{"formula": "vacancy-compensated Ni-doped Pca2₁ ZrO2, Ni on 3.12% of cation sites and vacancies on 1.56% of O sites", "case": "stress-free, one quasi-random Zr31NiO63 cell, uniform polarization reversal through the tetragonal structure", "xc": "DFT-LDA", "remark": "the same calculation in r2SCAN+rVV10 missed its lab check; probably an upper bound; real films switch at far lower fields", "intrinsic coercive field from the maximum slope of the switching path, forward [MV/cm]": 10.6, "intrinsic switching field from the maximum slope of the energy path, backward [MV/cm]": 14.3}
{"formula": "Si", "case": "migration of the Ni interstitial, path: the lowest for long-range travel, charge 0", "xc": "DFT (PBEsol)", "migration barrier [eV]": 0.06}
{"formula": "substitutional nitrogen impurity (N_O) in amorphous Ga2O3", "case": "charge 0, with N bonded to Ga at 1.94 Å, Ga at 1.95 Å, Ga at 1.97 Å", "xc": "r2SCAN meta-GGA", "remark": "a learned potential made the glass", "net charge on that N (Bader partitioning) [e]": -1.22}
{"formula": "melt-quenched amorphous InGaZnO4 (quench rate 270 K/ps)", "case": "H atom (of a hydroxyl; nearest O at 0.989 and 1.73 Å; its O has Ga at 1.92 Å (which has 4 O), Zn at 2.17 Å (4 O), In at 2.19 Å (6 O)) at interstitial H (charge +1; as a hydroxyl; nearest metals Ga at 2.4 Å, Zn at 2.6 Å, Ga at 2.6 Å, In at 2.7 Å and In at 2.7 Å)", "xc": "HSE06 on r2SCAN geometries", "remark": "such values missed their lab check, which had only other elements; a learned potential made the glass", "C_Q (e²qQ/h) of ²H [MHz]": 0.219, "η_Q": 0.00}
{"formula": "m-ZrO2", "case": "(C_O–Mg_Zr) defect complex, charge +4, at a 3-fold site of O, C1 symmetry, local vibrational mode: the 2nd highest of 3", "xc": "r2SCAN meta-GGA", "remark": "its lab check passed, but had no case like this", "¹²C→¹³C isotope shift of the harmonic frequency for the defect's C atom [cm-1]": -39.3}
{"formula": "OH-terminated amorphous SiO2 (4.1 OH nm⁻²)", "case": "reaction O-H* + SiH3Cl → O-SiH2Cl* + H2, 1.45 nm² cell, gas at 10 Pa", "xc": "transition-state theory on HSE06-D3(BJ)//r2SCAN+rVV10", "remark": "r2SCAN+rVV10 missed its lab check on sticking probabilities; one patch of a glass that a learned potential made; the slab has a lower form; with estimated vibrations", "log10 of the first-order rate constant for reaction of the adsorbed species, in s⁻¹, at 250 °C": -0.3}
{"formula": "gaseous PtBr(CO)⁺", "case": "singlet, cation of: bromo(carbonyl)platinum", "xc": "ωB97X-D3(BJ)", "Pt–Br distance [Å]": 2.299, "Pt–C distance [Å]": 1.838, "Br–Pt–C angle [°]": 92}
{"formula": "Cu2O(100) with bridging OH at an areal density of 5.6/nm², standing in for copper's native oxide", "case": "reaction O-[C4H12NSi]* + Ru(EtCp)2 → O-Ru(EtCp)* + [C4H12NSi]EtCp (Ru(EtCp)2 = bis(ethylcyclopentadienyl)ruthenium) at a full inhibitor layer of bis(dimethylamino)dimethylsilane (bound by SiMe2(NMe2)2 + H* → SiC4H12N* + C2H7N; 1.4 per nm²), 1.43 nm² cell, gas at 10 Pa", "xc": "transition-state theory on r2SCAN+rVV10", "remark": "not checked against measurements; from a constrained structure, not a true saddle; with estimated vibrations", "log10 of the prefactor of the reaction from the adsorbed state in s⁻¹ at 250 °C": 13.0, "log10 of the first-order rate constant for reaction of the adsorbed species, in s⁻¹, at 250 °C": -29.6}
{"formula": "In4AsP3", "sg": "P-43m", "case": "interstitial W, an ordered alloy", "xc": "DD-RSH-CAM", "remark": "a lower state may be missing; spin-orbit coupling matters here, and is left out; less sure for a partly filled d or f shell; a charge may not be stable; this method missed its lab check", "(4+/3+) charge transition level above the VBM [eV]": 0.12, "(4+/3+) charge transition level below the CBM [eV]": 1.05}
{"formula": "a free-standing (210) film of 8 cation layers cut from antipolar orthorhombic (Pbca) HfO2", "case": "indexed on a 10.0 × 5.2 × 5.0 Å cell, bare", "xc": "one-shot HSE06 on r2SCAN+rVV10 orbitals and geometries", "remark": "this method missed its lab check; the k-mesh can miss a band edge", "mean bulk-based ionization potential (IP) of the top and bottom surfaces [eV]": 7.15}
{"formula": "elementary step OSiO* + * → SiO* + O* on Ir(111)", "xc": "harmonic transition-state theory on optB88-vdW//rev-vdW-DF2", "remark": "the same calculation in rev-vdW-DF2 missed its lab check on barriers", "log10 of the forward rate constant in s⁻¹ at 200 °C": 3.4, "log10 of the forward rate constant in s⁻¹ at 300 °C": 5.2, "log10 of the forward rate constant in s⁻¹ at 400 °C": 6.5, "log10 of the reverse rate constant in s⁻¹ at 300 °C, per site at unit coverages": 6.5}
{"formula": "rutile TiO2 with 1 Ti replaced by C in a supercell of 8 formula units", "case": "stress-free, space group Cm, the ideal rutile cell's axes a ≤ b, single domain at 0 K and fixed strain", "xc": "DFT-LDA", "remark": "the same calculation in r2SCAN+rVV10 missed its lab check; the cell is polar, so this may be a frozen ferroelectric's response; undoped rutile TiO2 comes out much too soft", "mean static dielectric constant ε_0": 70.5, "zero-frequency relative permittivity along a": 59.6, "static ε_r along b": 64.3, "c-axis static dielectric constant": 87.6}
{"formula": "SiHCl3(a) → SiCl3(a) + H(a) on the Si-terminated (10-12) face of NbSi2", "xc": "harmonic transition-state theory on RPBE//rev-vdW-DF2", "remark": "the saddle is mainly another motion than the bond's breaking", "log10 of the reverse rate constant in s⁻¹ at 300 °C, per site at unit coverages": 4.6, "log10 of the reactive sticking coefficient at 300 °C": -9.8}
{"formula": "polar orthorhombic (Pca21) ZrO2 with Mg on 3.12% of the cation sites and compensating vacancies on 1.56% of the O sites", "case": "(111) film at +3% biaxial strain, one quasi-random Zr31MgO63 cell, uniform polarization reversal through the tetragonal structure", "xc": "HSE06 on r2SCAN+rVV10 geometries", "remark": "not checked against measurements; the polar phase is strongly distorted; the tetragonal structure is distorted; the reversed state isn't stable", "kinetic barrier to reach the tetragonal polymorph [meV per formula unit]": 10.7}
{"formula": "gas-phase dissociative electron attachment e⁻ + ZnMe(O2CH) → ZnMe⁻ + O2CH", "xc": "PBE0-D3(BJ)//ωB97X-D3(BJ)", "remark": "not checked against measurements", "minimum energy thermochemically required for the reaction at 0 K [eV]": 3.67}
{"formula": "GaN in the wurtzite structure", "case": "(0001) film at -2% biaxial strain", "xc": "r2SCAN+rVV10", "mean Born effective charge of gallium at right angles to the c axis [e]": 2.60, "Z*_33(Ga), mean, with axis 3 along c [e]": 2.76, "mean Born effective charge of nitrogen at right angles to the c axis [e]": -2.60, "Z*_33(N), mean, with axis 3 along c [e]": -2.76}